Simulation summary

Calculations on substitutional Co on the Cu site (Co_Cu) in tetragonal CuAl6 [I4/mmm, #139] (substituted fraction x = 1/5) with DFT (LDA) (remark: doubtful: it includes the strain energy of another functional's geometry) yield a substitution energy of -0.97 eV.
With PET-OMat-S (machine-learned potential), we obtain for substitutional vanadium on the Mo site in tetragonal MoCo2Ni [I-4m2, #119] (substituted fraction x = 1/9) a substitution energy of -0.50 eV.
With DFT-r2SCAN, we obtain for substitutional Re on the Pd site (Re_Pd) in trigonal Pd2In3 [P-3m1, #164] (substituted fraction x = 1/12) (remark: doubtful) a substitution energy of 2.78 eV.
With PET-MAD-S 1.6 (machine-learned potential), we obtain for substitutional Hf on the Cu site (Hf_Cu) in hexagonal Cu3Sn [P63/mmc, #194] (substituted fraction x = 1/18) a substitution energy of 0.18 eV.
With SevenNet-l3i5 (machine-learned potential), we obtain for substitutional N on the O site (N_O) in monoclinic BaH4O2Br2 [C2/c, #15] (substituted fraction x = 1/16) a substitution energy of 4.05 eV.
With r2SCAN+rVV10, we obtain for substitutional P on the S site (P_S) (site 1 of 4) in triclinic SnMoS2Se2 [P1, #1] (substituted fraction x = 1/12) a substitution energy of 0.58 eV.
With MACE-MPA-0 (machine-learned potential), we obtain for substitutional Ni on the Al site (Ni_Al) in hexagonal YPd2Al [P63/mmc, #194] (substituted fraction x = 1/8) a substitution energy of 1.57 eV.
With DFT-PBEsol, we obtain for substitutional In on the Au site (In_Au) in hexagonal PdAuO2 [P63/mmc, #194] (substituted fraction x = 1/8) a substitution energy of -1.11 eV.
With r2SCAN-L, we obtain for substitutional Bi on the W site (Bi_W) (next to 1 C and 5 N) in monoclinic NbW3CN3 [Cm, #8] (substituted fraction x = 1/9) (remark: doubtful: it includes the strain energy of another functional's geometry) a substitution energy of 4.72 eV.
Calculations on Ba substituting for Ca in CaNiAsN [P4/nmm] (1 in 8) with PET-OMAD-S (machine-learned potential) yield a substitution energy of 0.98 eV.
With DFT-PBEsol, we obtain for Ga substituting for Cd in Cs2Cd2AsBi [P4mm] (1 in 8) a substitution energy of 0.22 eV.
With DFT-PBEsol, we obtain for Ag substituting for Mo (next to 4 Nb and 4 W) in Nb3W2Mo4 [P-3m1] (1 in 16) a substitution energy of 2.20 eV.
With DFT-r2SCAN, we obtain for substitutional Ca on the Sc site (Ca_Sc) in delafossite ScCuO2 [R-3m, #166] (substituted fraction x = 1/7) a substitution energy of 2.74 eV.
Calculations on substitutional Sb on the Te site (Sb_Te) (site 4 of 4) in rhombohedral HgZn3Te4 [R3m, #160] (substituted fraction x = 1/16) with DFT-r2SCAN yield a substitution energy of 1.47 eV.
Calculations on substitutional Br on the Se site (Br_Se) (site 1 of 4) in 6R-TaSe2 [R3m, #160] (substituted fraction x = 1/16) with rVV10 yield a substitution energy of -0.35 eV.
With vdW-DF3-opt1, we obtain for substitutional Se on the P site (Se_P) (site 1 of 6) in monoclinic InAlP2 [Pm, #6] (substituted fraction x = 1/12) a substitution energy of 0.41 eV.
Calculations on substitutional Al on the Zn site (Al_Zn) (site 3 of 3) in tetragonal CaZn11 [I41/amd, #141] (substituted fraction x = 1/22) with DFT-HSE06 yield a substitution energy of 0.16 eV.
Calculations on substitutional In on the Sb site (In_Sb) in hexagonal Hf3Ti7Ga3Sb3 [P-62m, #189] (substituted fraction x = 1/6) with r2SCAN+SOC (remark: doubtful: it includes the strain energy of another functional's geometry) yield a substitution energy of 1.23 eV.
With DFT-r2SCAN, we obtain for substitutional Cd on the Au site (Cd_Au) in monoclinic LaAu2ZnAl2 [C2/m, #12] (substituted fraction x = 1/8) a substitution energy of 1.39 eV.
With DFT-r2SCAN, we obtain for substitutional Ru on the Ta site (Ru_Ta) in orthorhombic TaVO5 [Pnma, #62] (substituted fraction x = 1/4) a substitution energy of 7.91 eV.
With DFT-HSE06, we obtain for substitutional La on the Nb site (La_Nb) in rock-salt NbC [Fm-3m, #225] (substituted fraction x = 1/27) (remark: doubtful) a substitution energy of 4.10 eV.
Calculations on substitutional Ca on the Sn site (Ca_Sn) in α-PbO2-type SnO2 (substituted fraction x = 1/8) with AM05 (remark: doubtful: it includes the strain energy of another functional's geometry) yield a substitution energy of 1.89 eV.
With DFT-PBEsol, we obtain for In substituting for Sn (site 1 of 2) in PbSn3Te4 [Cmmm] (1 in 12) a substitution energy of 0.18 eV.
With r2SCAN+D3(BJ), we obtain for substitutional Ni on the Cu site (Ni_Cu) in CuAu-ordered CuAlSe2 (substituted fraction x = 1/8) a substitution energy of 0.49 eV.
Calculations on substitutional Cl on the S site (Cl_S) (site 2 of 3) in triclinic V2S3 [P-1, #2] (substituted fraction x = 1/18) with DFT-PBEsol yield a substitution energy of -0.02 eV.
Calculations on substitutional Ni on the Al site (Ni_Al) (site 2 of 3) in tetragonal SrGa2Al6 [P4/mmm, #123] (substituted fraction x = 1/24) with MACE-MPA-0 (machine-learned potential) yield a substitution energy of -0.74 eV.
Calculations on I substituting for Te in Sb2Se2Te [R-3m] (1 in 7) with PET-OMat-S+D3(BJ) (machine-learned potential) yield a substitution energy of -0.49 eV.
Calculations on substitutional Si on the O site (Si_O) (next to 3 Ga) in rhombohedral InGaZnO4 [R3m, #160] (substituted fraction x = 1/28) with BLYP (remark: doubtful: it includes the strain energy of another functional's geometry) yield a substitution energy of 5.68 eV.
With DFT-r2SCAN, we obtain for substitutional P on the Se site (P_Se) in monoclinic Cd2ZnSeTe2 [Cm, #8] (substituted fraction x = 1/6) a substitution energy of 1.95 eV.
With DFT-PBEsol, we obtain for Ti on a lattice site (Ti_Zr) in face-centered cubic Zr (substituted fraction x = 1/27) a substitution energy of 0.23 eV.
Calculations on Fe substituting for Ni (site 1 of 3) in CoNi7 [P-6m2] (1 in 21) with DFT-HSE06 (remark: doubtful: it includes the strain energy of another functional's geometry) yield a substitution energy of -2.08 eV.
Calculations on Ge substituting for Sn (site 1 of 2) in SnS2 [R-3m] (1 in 12) with rev-vdW-DF2 yield a substitution energy of 0.60 eV.